Computed values

low-cristobalite SiO2 (101) facet carrying trimethylsilyloxy groups at 2.4/nm² and OH at 2.4/nm², O atom (in CH2O2; bonded to H and C; donating an H bond to O) of reacted HCOOH (turned into C2H5O2 (with CH3 from the slab, on Si)), coverage 0.61 per nm² | HSE06 ΔSCF on r2SCAN+rVV10 geometries (remark: not checked against measurements; one of several forms of this termination; other products may be lower) | BE(O 1s) − BE(O 1s of O bonded to H and C in gaseous HCOOH): -3.10 eV
amorphous phase of In-Ga-Zn-O with 1:1:2 cation stoichiometry, O atom (neighbours Ga at 1.84 Å (which has 4 O), Zn at 1.95 Å (4 O), Zn at 1.95 Å (4 O), Zn at 2.41 Å (4 O); 2.58 Å from the defect) at an O vacancy holding one H (charge +1; as H on metal; the missing O was bonded to 1 In and 2 Zn; nearest metals Zn at 1.8 Å, Zn at 1.9 Å, In at 2.8 Å, Zn at 2.8 Å and Zn at 3.3 Å) | HSE06 ΔSCF on r2SCAN geometries (remark: not checked against measurements; a learned potential made the glass; without the cell's charged background, about 0.2 eV higher per unit of positive charge) | O 1s core-level binding energy shift relative to the O average in the defect-free film: 0.48 eV
model structure 3 for the SiO2-on-Si(001) system, O atom (bonded to 2 Si at 1.61 to 1.62 Å with an angle of 139°; 3.8 Å from the defect's centre; 3.0 Å into the amorphous SiO2 from the interface) at a Si dangling bond (backed by three Si, a centre of the Pb family) with added Cl (charge 0; 0.2 Å into the Si from the interface) in a stack | r2SCAN ΔSCF on HSE06 geometries (remark: atoms' shifts narrowly missed their lab check; one small model of the interface) | core-level shift (CLS) of O 1s from its mean binding energy inside the pristine (defect-free) amorphous SiO2: -0.29 eV
amorphous InGaZnO4, O atom (neighbours Ga at 1.93 Å (which has 4 O), Zn at 2.01 Å (5 O), Zn at 2.06 Å (4 O), In at 2.23 Å (6 O); 3.59 Å from the defect) at an O vacancy (charge +2; the missing O was bonded to 1 In and 3 Zn; nearest metals Zn at 2.0 Å, In at 2.2 Å, Zn at 2.4 Å, Zn at 2.7 Å and Zn at 3.3 Å) | HSE06 ΔSCF on r2SCAN geometries (remark: not checked against measurements; a learned potential made the glass; includes a lasting rearrangement of the glass; without the cell's charged background, about 0.2 eV higher per unit of positive charge) | O 1s core-level binding energy shift relative to the O average in the defect-free film: 0.35 eV
hexagonal GaN, O substitutional on N paired with a vacancy on the N sublattice, charge 0, atom: O with 4 Ga at 1.93 to 2.20 Å, part of the defect | r2SCAN ΔSCF (remark: such values missed their lab check) | O 1s core-level binding energy shift relative to substitutional O on the N site in charge state +1: -1.08 eV | O 1s initial-state CLS vs. O_N (q = +1): -0.99 eV | final-state contribution to the O 1s core-level shift relative to O on the N site in charge state +1: -0.09 eV
amorphous InGaO_x (In/Ga = 1/5), hydroxyl's O at interstitial H (charge -1; with two electrons trapped on metals) | HSE06 ΔSCF on r2SCAN geometries (remark: a learned potential made the glass; without the cell's charged background, about 0.2 eV higher per unit of positive charge; some sites include a lasting rearrangement of the glass; most sites are probably less stable than at charge +1) | mean O 1s core-level binding-energy shift over 8 sites (relative to the O mean in the defect-free film): 0.52 eV | minimum ΔEB(O 1s) over 8 sites, referenced to the mean for O in the defect-free film: 0.19 eV | XPS binding-energy shift of O 1s from the oxygen average in the defect-free film (highest value among 8 sites): 1.32 eV
amorphous In-Ga-Zn oxide (In:Ga:Zn = 5:1:3), O atom (neighbours Ga at 1.85 Å (which has 4 O), Zn at 1.97 Å (4 O), In at 2.24 Å (6 O), Zn at 2.47 Å (4 O)), defect-free, quenched sample 2 | HSE06 ΔSCF on r2SCAN geometries (remark: not checked against measurements; a learned potential made the glass) | O 1s core-level binding energy shift relative to the O average in the defect-free film: 0.46 eV
a-ZrO2-coated a-Al2O3, O atom (bonded to 3 Al at 1.73 to 2.00 Å; 4.0 Å from the defect's centre; 2.6 Å into the amorphous Al2O3 from the interface) at interstitial H (charge -1; 0.3 Å into the amorphous ZrO2 from the interface) in a stack | PBEsol ΔSCF on HSE06 geometries (remark: atoms' shifts narrowly missed their lab check; one small model of the interface; includes this model's interface dipole) | core-level shift (CLS) of O 1s from its mean binding energy inside the pristine (defect-free) amorphous ZrO2: 0.21 eV | initial-state O 1s CLS vs. the mean line of the defect-free a-ZrO2 interior: -0.93 eV | final-state shift ΔEFS(O 1s) vs. the mean line inside a-ZrO2 without the defect: 1.14 eV
amorphous In-Ga-Zn oxide (In:Ga:Zn = 1:2:1), O atom (neighbours Ga at 1.89 Å (which has 4 O), Zn at 1.99 Å (4 O), Ga at 1.99 Å (4 O), In at 2.29 Å (5 O); 2.43 Å from the defect) at interstitial H (charge -1; as H on metal; nearest metals Ga at 1.7 Å, In at 2.1 Å, In at 2.4 Å, Zn at 2.8 Å and In at 3.0 Å) | r2SCAN ΔSCF (remark: not checked against measurements; a learned potential made the glass; usually not the lowest form at this charge; includes a lasting rearrangement of the glass; without the cell's charged background, about 0.2 eV higher per unit of positive charge) | O 1s core-level binding energy shift relative to the O average in the defect-free film: -0.30 eV
monoclinic HfO2, P substitutional on Hf, charge -1, atom: O with 3 Hf at 2.06 to 2.11 Å, 2.8 Å from the defect | r2SCAN ΔSCF (remark: such values missed their lab check) | O 1s BE shift referenced to the same crystallographic site in the pristine host: -1.00 eV | O 1s core-level binding energy shift relative to the average over O sites in the perfect crystal: -0.76 eV | initial-state component of the oxygen 1s XPS chemical shift, referenced to the same crystallographic site in the defect-free host: -0.92 eV | ΔEB(O 1s) due to final-state effects (vs. the same site in the pristine host): -0.08 eV
Ru(0001) slab with H adatoms in threefold fcc sites at full monolayer coverage, O atom (in HO4Ru; bonded to Ru, and to 3 Ru of the surface) of reacted RuO4 (turned into HO4Ru (with H from the slab, on Ru)), coverage 0.99 per nm² | PBEsol ΔSCF on r2SCAN+rVV10 geometries (remark: not checked against measurements; other products may be lower) | chemical shift of the oxygen 1s binding energy relative to oxygen bonded to ruthenium in RuO4 vapour, corrected by adding the work function of the adsorbate-free surface: -3.28 eV
amorphous phase of In-Ga-Zn-O with 3:1:1 cation stoichiometry, O atom (of a hydroxyl; neighbours Ga at 1.90 Å (which has 4 O), Zn at 2.00 Å (4 O); H at 0.974 Å; 0.97 Å from the defect) at interstitial H (charge -1; as a hydroxyl; nearest metals Ga at 2.4 Å, Zn at 2.7 Å, Ga at 2.8 Å, Zn at 2.8 Å and Zn at 3.0 Å) | LAK ΔSCF on r2SCAN geometries (remark: a learned potential made the glass; it may ionize in a larger cell; metals trap two of the electrons, and in HSE06 such forms are almost never as stable as charge +1; includes a lasting rearrangement of the glass; without the cell's charged background, about 0.2 eV higher per unit of positive charge) | O 1s core-level binding energy shift relative to the O average in the defect-free film: 1.61 eV
amorphous phase of In-Ga-Zn-O with 1:3:2 cation stoichiometry, O atom (neighbours Ga at 1.89 Å (which has 4 O), Zn at 1.97 Å (4 O), Ga at 2.01 Å (5 O), In at 2.23 Å (5 O); 3.13 Å from the defect) at an O vacancy (charge +2; the missing O was bonded to 2 In and 1 Zn; nearest metals In at 2.2 Å, In at 2.5 Å, Zn at 2.7 Å, Ga at 3.4 Å and Ga at 3.5 Å) | HSE06 ΔSCF on r2SCAN geometries (remark: not checked against measurements; a learned potential made the glass; includes a lasting rearrangement of the glass; without the cell's charged background, about 0.2 eV higher per unit of positive charge) | O 1s core-level binding energy shift relative to the O average in the defect-free film: 0.78 eV
clean Rh(111), O atom (bonded to C, and to Rh of the surface; accepting an H bond from O) of intact adsorbed acetylacetone (enol), coverage 1.01 per nm² | RPBE ΔSCF on r2SCAN+rVV10 geometries (remark: not checked against measurements) | core-level O 1s binding-energy shift (relative to O bonded to C in gaseous Hacac, after adding the adsorbate-free surface's work function): -1.77 eV
TiN(001)/a-HfO2/TiN(001) stack with 5.2 extra O atoms per nm², O atom (bonded to 3 Hf at 1.98 to 2.31 Å; 4.9 Å from the defect's centre; 4.4 Å into the amorphous HfO2 from the electrode's outer plane) at an O vacancy (4.2 Å into the amorphous HfO2 from the electrode's outer plane) in a stack | LAK ΔSCF on r2SCAN geometries (remark: atoms' shifts narrowly missed their lab check; one small model of the interface; the stack has a lower, rebuilt form; includes a wider rearrangement of the stack; the shift's zero is unsure by a few tenths of an eV) | ΔBE(O 1s) vs. the defect-free a-HfO2 average at 3–5.5 Å from the metal: 0.59 eV
O-covered Mo(110) (0.50 ML, threefold sites, 2×1), O atom (bonded to C and Si, and to Mo of the surface) of intact adsorbed SiMe3(OMe), coverage 0.89 per nm² | PBEsol ΔSCF on r2SCAN+rVV10 geometries (remark: not checked against measurements; at best metastable, as a reacted form is lower) | core-level O 1s binding-energy shift (relative to O bonded to C and Si in gaseous SiMe3(OMe), after adding the adsorbate-free surface's work function): 0.09 eV
4H-SiC in P63mc, O substitutional on C paired with an O interstitial, 4H polytype, charge 0, on the C site with 4 Si at 1.89 Å, atom: O with 2 Si at 1.62 Å, part of the defect, the lower in binding energy of 2 such | HSE06 ΔSCF on r2SCAN geometries (remark: such values missed their lab check) | O 1s core-level binding energy shift relative to substitutional O on the C site in charge state +2: -3.35 eV
clean Ir(111), O atom (in CO; bonded to C; one of 2 alike) of reacted Cr(CO)6 (split into C4CrO4 (on Ir) and 2 × CO (on Ir)), coverage 0.98 per nm² | r2SCAN ΔSCF on r2SCAN+rVV10 geometries (remark: not checked against measurements; other products may be lower) | chemical shift of the oxygen 1s binding energy relative to oxygen bonded to carbon in Cr(CO)6 vapour, corrected by adding the work function of the adsorbate-free surface: -2.29 eV | ΔBE_initial(O 1s) vs. O bonded to C in Cr(CO)6(g), with Φ of the adsorbate-free surface added: -0.07 eV | O 1s core-level shift minus its initial-state part, both relative to O bonded to C in gas-phase Cr(CO)6 and with the adsorbate-free surface work function added: -2.22 eV
Al0.25Ga0.75N with SiO2 films on its polar faces, O atom (bonded to 2 Si at 1.61 to 1.67 Å with an angle of 148°; 1.2 Å into the amorphous SiO2 from the interface at the N face (000-1) of Al0.25Ga0.75N) in a stack | HSE06 ΔSCF (remark: atoms' shifts narrowly missed their lab check; one small model of the interface) | O 1s chemical shift from the average binding energy in the bulk-like region of the amorphous SiO2: -0.12 eV
amorphous InGaO_x (In/Ga = 3/1), O atom (neighbours Ga at 1.86 Å (which has 4 O), Ga at 1.90 Å (4 O), In at 2.14 Å (6 O)), defect-free, quenched sample 1 | r2SCAN ΔSCF (remark: not checked against measurements; a learned potential made the glass) | O 1s core-level binding energy shift relative to the O average in the defect-free film: 0.41 eV
clean W(110), O atom (bonded to H and C, and to W of the surface) of intact adsorbed MeOH, coverage 0.88 per nm² | r2SCAN ΔSCF on r2SCAN+rVV10 geometries (remark: not checked against measurements) | core-level O 1s binding-energy shift (relative to O bonded to H and C in gaseous MeOH, after adding the adsorbate-free surface's work function): -0.63 eV | initial-state part of the O 1s shift (relative to O bonded to H and C in gaseous MeOH, after adding the adsorbate-free surface's work function): 2.91 eV | final-state (screening) part of the O 1s shift (relative to O bonded to H and C in gaseous MeOH, after adding the adsorbate-free surface's work function): -3.54 eV
amorphous In-Ga oxide (In:Ga = 2:1), O atom (neighbours Ga at 1.79 Å (which has 4 O), Ga at 1.80 Å (4 O); 2.17 Å from the defect) at an O vacancy holding one H (charge +1; as H on metal; the missing O was bonded to 2 In and 1 Ga; nearest metals In at 1.9 Å, In at 2.1 Å, Ga at 2.6 Å, Ga at 3.1 Å and Ga at 3.3 Å) | HSE06 ΔSCF on r2SCAN geometries (remark: not checked against measurements; a learned potential made the glass; without the cell's charged background, about 0.2 eV higher per unit of positive charge) | O 1s core-level binding energy shift relative to the O average in the defect-free film: -0.63 eV
amorphous In-Ga-Zn oxide (In:Ga:Zn = 2:1:1), O atom (neighbours Ga at 1.83 Å (which has 4 O), In at 2.19 Å (5 O), In at 2.21 Å (6 O), In at 2.58 Å (6 O)), defect-free, quenched sample 5 | r2SCAN ΔSCF (remark: not checked against measurements; a learned potential made the glass) | O 1s core-level binding energy shift relative to the O average in the defect-free film: -0.03 eV
amorphous phase of In-Ga-Zn-O with 4:2:3 cation stoichiometry, O atom (neighbours Ga at 1.82 Å (which has 4 O), Zn at 2.04 Å (3 O), In at 2.10 Å (5 O); 2.38 Å from the defect) at an O vacancy (charge +2; the missing O was bonded to 2 In, 1 Ga and 1 Zn; nearest metals Zn at 1.8 Å, Ga at 2.5 Å, In at 2.6 Å, In at 2.7 Å and Zn at 3.5 Å) | HSE06 ΔSCF on r2SCAN geometries (remark: not checked against measurements; a learned potential made the glass; the structure isn't a minimum in HSE06; without the cell's charged background, about 0.2 eV higher per unit of positive charge) | O 1s core-level binding energy shift relative to the O average in the defect-free film: 0.22 eV